Calculated properties

formula & symmetry & method & ΔE$_{f}$ [eV/atom] \\
\hline
La2TbAl6 & P6/mmm & r2SCAN & -0.5 \\